According to r²SCAN, a Mo atom occupying a vanadium lattice site (site 3 of 3) in Ta4V3Rh (space group No. 123) (1 of 12 replaced) has a length of lattice vector a of 4.453 Å, a cell length c of 6.318 Å, an average nearest-neighbor distance at the 8-coordinate dopant site of 2.728 Å and a per-atom volume change ΔV/V_0 of 0.475 %.

According to r²SCAN, Ba2PtAl (space group R3m) has a length of lattice vector a of 4.446 Å, a cell length c of 27.14 Å, a calculated density of 5.326 g/cc, a mean nearest-neighbour (NN) spacing of 2.992 Å and a minimum atomic pair distance r_min of 2.567 Å.

At the r²SCAN level, a Te atom occupying a Sb lattice site (site 3 of 4) in In3AlAs2Sb2 (space group No. 8) (1 of 8 replaced) shows a length of lattice vector a of 28.83 Å, a lattice parameter b of 4.439 Å, a cell length c of 7.681 Å, an average nearest-neighbor distance at the 4-coordinate dopant site of 2.873 Å and a per-atom volume change ΔV/V_0 of 1.143 %.

At the r²SCAN level, a Ge atom occupying a Sb lattice site (site 4 of 6) in In2GaSb3 (space group No. 156) (1 of 18 replaced) shows a length of lattice vector a of 4.494 Å, a cell length c of 22.41 Å, an average nearest-neighbor distance at the 4-coordinate dopant site of 2.582 Å and a per-atom volume change ΔV/V_0 of -1.371 %.

At the r²SCAN level, a P atom occupying an O lattice site (next to 3 Sn) in Mn2Sn3O8 (space group No. 12) (1 of 16 replaced) shows a length of lattice vector a of 10.17 Å, a lattice parameter b of 6.222 Å, a cell length c of 5.473 Å, an average nearest-neighbor distance at the 3-coordinate dopant site of 2.466 Å and a per-atom volume change ΔV/V_0 of 1.437 %.

At the r²SCAN level, an Al atom occupying an In lattice site in AgCd2InS4 (space group No. 121) (1 of 5 replaced) shows a length of lattice vector a of 5.876 Å, a cell length c of 11.42 Å, an average nearest-neighbor distance at the 4-coordinate dopant site of 2.271 Å and a per-atom volume change ΔV/V_0 of -1.458 %.

At the r²SCAN level, Au substituting for Pt in Pt2CuAl2 (space group P4/mbm) (1 in 12) shows a length of lattice vector a of 7.266 Å, a cell length c of 2.818 Å, an average nearest-neighbor distance at the 11-coordinate dopant site of 2.728 Å and a per-atom volume change ΔV/V_0 of 0.706 %.

At the r²SCAN level, a Zr atom occupying a Nb lattice site in Sc2NbSi2 (space group No. 127) (1 of 6 replaced) shows a length of lattice vector a of 6.931 Å, a cell length c of 3.777 Å, an average nearest-neighbor distance at the 4-coordinate dopant site of 2.774 Å and a per-atom volume change ΔV/V_0 of 1.076 %.

According to r²SCAN, InGa3Al2As6 (space group No. 1) has a length of lattice vector a of 4.060 Å, a lattice parameter b of 7.045 Å and a cell length c of 10.74 Å.

According to r²SCAN, substitutional Nb in Au (space group No. 229) (1 of 32 replaced) has a length of lattice vector a of 3.277 Å, an average nearest-neighbor distance at the 8-coordinate dopant site of 2.831 Å and a per-atom volume change ΔV/V_0 of -0.087 %.

At the r²SCAN level, CaPt7Sb2P2 (space group No. 139) shows a length of lattice vector a of 3.929 Å and a cell length c of 29.37 Å.

At the r²SCAN level, Sr2MoAlO6 (space group No. 225) shows a length of lattice vector a of 7.735 Å.

According to HSE, Ta substituting for Mo (site 1 of 2) in LiAlMo2O8 (space group P-1) (1 in 8) has a length of lattice vector a of 6.642 Å, a lattice parameter b of 7.122 Å, a cell length c of 6.985 Å, an average nearest-neighbor distance at the 4-coordinate dopant site of 1.881 Å and a per-atom volume change ΔV/V_0 of -1.867 %.

According to r²SCAN, a Pb atom occupying a Ti lattice site (site 2 of 2) in Th2S3-type Ti2O3 (1 of 16 replaced) has a length of lattice vector a of 7.940 Å, a lattice parameter b of 2.919 Å, a cell length c of 8.106 Å, an average nearest-neighbor distance at the 7-coordinate dopant site of 2.356 Å and a per-atom volume change ΔV/V_0 of 4.393 %.

According to r²SCAN, Co4GaSe8 (space group No. 119) has a length of lattice vector a of 7.104 Å and a cell length c of 10.06 Å.

According to r²SCAN, a Br atom occupying a B lattice site (6-fold site) in Ru2B3 (space group No. 194) (1 of 24 replaced) has a length of lattice vector a of 2.960 Å, a cell length c of 12.83 Å, an average nearest-neighbor distance at the 6-coordinate dopant site of 2.340 Å and a per-atom volume change ΔV/V_0 of 4.071 %.